The (1 1 0) surface plane of Al3Pt2Rh (P4/mmm) (10.3 Å film) was studied in optB86b-vdW (remark: doubtful: it includes the strain energy of another functional's geometry), where its surface energy per unit area equals 1.55 J/m^2.